First-principles data

A Zn atom (bonded to 5 O; 3.08 Å from the defect) at an O vacancy holding one H (charge +1; as H on metal; the missing O was bonded to 1 In, 1 Ga and 2 Zn; nearest metals Ga at 2.0 Å, Zn at 2.2 Å, Zn at 2.4 Å, In at 3.0 Å and Ga at 3.1 Å) in amorphous InGaZnO4 was studied in r2SCAN (remark: not checked against measurements; a learned potential made the glass; without the cell's charged background, about 0.2 eV higher per unit of positive charge; with the core hole its sign may differ), where its Zn 1s XPS binding energy shift (initial-state approximation) referenced to the mean of all Zn sites in the defect-free film equals 0.18 eV and its Zn 1s binding energy shift in the initial-state approximation, relative to the same atom without the defect equals 0.02 eV.
A Zn atom (neighbours O at 1.97, 2.02, 2.12 and 2.17 Å; H at 1.71 Å; nearest metal Ga at 2.74 Å; 1.71 Å from the defect) at interstitial H (charge -1; as H on metal; nearest metals Zn at 1.7 Å, Ga at 1.8 Å, In at 2.6 Å, Ga at 3.2 Å and Zn at 3.2 Å) in amorphous multicomponent oxide with In, Ga and Zn cations in a mole ratio of 3:1:2 was studied in r2SCAN (remark: not checked against measurements; a learned potential made the glass; usually not the lowest form at this charge; without the cell's charged background, about 0.2 eV higher per unit of positive charge; with the core hole its sign may differ), where its Zn 1s XPS binding energy shift (initial-state approximation) referenced to the mean of all Zn sites in the defect-free film equals -0.16 eV and its Zn 1s binding energy shift in the initial-state approximation, relative to the same atom without the defect equals -0.29 eV.
A Zn atom (bonded to 4 O; 3.88 Å from the defect) at an O vacancy holding two H (charge +2; as one H on metal and a hydroxyl; the missing O was bonded to 2 In and 2 Zn; nearest metals Zn at 1.8 Å, In at 2.1 Å, In at 2.4 Å, Zn at 3.0 Å and Ga at 3.4 Å) in amorphous In-Ga-Zn oxide (In:Ga:Zn = 1:1:2) was studied in r2SCAN (remark: not checked against measurements; a learned potential made the glass; without the cell's charged background, about 0.2 eV higher per unit of positive charge; with the core hole its sign may differ), where its Zn 1s XPS binding energy shift (initial-state approximation) referenced to the mean of all Zn sites in the defect-free film equals 0.40 eV and its Zn 1s binding energy shift in the initial-state approximation, relative to the same atom without the defect equals 0.04 eV.
A Zn atom (bonded to 4 O; 2.86 Å from the defect) at an O vacancy holding one H (charge -1; as H on metal; the missing O was bonded to 2 Ga and 1 Zn; nearest metals Ga at 1.8 Å, Zn at 2.0 Å, Ga at 2.4 Å, Zn at 2.5 Å and Zn at 3.1 Å) in amorphous In-Ga-Zn oxide (In:Ga:Zn = 1:3:6) was studied in r2SCAN (remark: not checked against measurements; a learned potential made the glass; it may ionize in a larger cell; metals trap two of the electrons, and in HSE06 such forms are almost never as stable as charge +1; without the cell's charged background, about 0.2 eV higher per unit of positive charge; with the core hole its sign may differ), where its Zn 1s XPS binding energy shift (initial-state approximation) referenced to the mean of all Zn sites in the defect-free film equals 0.10 eV and its Zn 1s binding energy shift in the initial-state approximation, relative to the same atom without the defect equals 0.06 eV.
Within r2SCAN, a Zn atom (bonded to 4 O; 2.79 Å from the defect) at interstitial H (charge +1; as a hydroxyl; nearest metals Zn at 2.3 Å, Zn at 2.4 Å, Zn at 2.5 Å, Zn at 2.6 Å and In at 2.7 Å) in amorphous In-Ga-Zn oxide (In:Ga:Zn = 1:1:4) (remark: not checked against measurements; a learned potential made the glass; without the cell's charged background, about 0.2 eV higher per unit of positive charge; with the core hole its sign may differ) is found to have a Zn 1s XPS binding energy shift (initial-state approximation) referenced to the mean of all Zn sites in the defect-free film of -0.47 eV and a Zn 1s binding energy shift in the initial-state approximation, relative to the same atom without the defect of 0.05 eV.
Within r2SCAN, a Zn atom (bonded to 4 O; 2.74 Å from the defect) at interstitial H (charge -1; as a hydroxyl; nearest metals Ga at 2.4 Å, Zn at 2.5 Å, Zn at 2.5 Å, Zn at 2.7 Å and Ga at 2.7 Å) in amorphous In-Ga-Zn oxide (In:Ga:Zn = 1:3:2) (remark: not checked against measurements; a learned potential made the glass; metals trap two of the electrons, and in HSE06 such forms are almost never as stable as charge +1; includes a lasting rearrangement of the glass; without the cell's charged background, about 0.2 eV higher per unit of positive charge; with the core hole its sign may differ) is found to have a Zn 1s XPS binding energy shift (initial-state approximation) referenced to the mean of all Zn sites in the defect-free film of 0.38 eV and a Zn 1s binding energy shift in the initial-state approximation, relative to the same atom without the defect of -0.13 eV.
Within r2SCAN, a Zn atom (bonded to 3 O; to 4 O without the defect; 2.33 Å from the defect) at an O vacancy holding one H (charge +1; as H on metal; the missing O was bonded to 1 In and 3 Zn; nearest metals Zn at 1.9 Å, In at 2.1 Å, Zn at 2.3 Å, Zn at 2.8 Å and Zn at 3.2 Å) in amorphous indium zinc oxide with an atomic In:Zn ratio of 1:3 (remark: not checked against measurements; a learned potential made the glass; without the cell's charged background, about 0.2 eV higher per unit of positive charge; with the core hole its sign may differ) is found to have a Zn 1s XPS binding energy shift (initial-state approximation) referenced to the mean of all Zn sites in the defect-free film of 0.79 eV and a Zn 1s binding energy shift in the initial-state approximation, relative to the same atom without the defect of 0.71 eV.
A Zn atom (bonded to 4 O; 3.90 Å from the defect) at interstitial H (charge +1; as a hydroxyl; nearest metals In at 2.6 Å, In at 2.6 Å, Zn at 2.7 Å, Zn at 2.8 Å and Zn at 3.0 Å) in amorphous indium zinc oxide with an atomic In:Zn ratio of 2:1 was studied in r2SCAN (remark: not checked against measurements; a learned potential made the glass; includes a lasting rearrangement of the glass; without the cell's charged background, about 0.2 eV higher per unit of positive charge; with the core hole its sign may differ), where its Zn 1s XPS binding energy shift (initial-state approximation) referenced to the mean of all Zn sites in the defect-free film equals 0.14 eV and its Zn 1s binding energy shift in the initial-state approximation, relative to the same atom without the defect equals 0.07 eV.
Within r2SCAN, a Zn atom (bonded to 4 O; 3.78 Å from the defect) at interstitial H (charge -1; as a hydroxyl; nearest metals Zn at 2.3 Å, In at 2.6 Å, In at 2.8 Å, Zn at 2.9 Å and In at 2.9 Å) in amorphous In-Ga-Zn oxide (In:Ga:Zn = 5:1:6) (remark: not checked against measurements; a learned potential made the glass; it may ionize in a larger cell; metals trap two of the electrons, and in HSE06 such forms are almost never as stable as charge +1; without the cell's charged background, about 0.2 eV higher per unit of positive charge; with the core hole its sign may differ) is found to have a Zn 1s XPS binding energy shift (initial-state approximation) referenced to the mean of all Zn sites in the defect-free film of -0.03 eV and a Zn 1s binding energy shift in the initial-state approximation, relative to the same atom without the defect of 0.12 eV.